rev-vdW-DF2 run on PtNbSe4 (P21/m) finished: V/N = 21.6 A^3/atom
PET-OMat-S (machine-learned potential) run on Co2NBr (P3m1) finished: V/N = 14.2 A^3/atom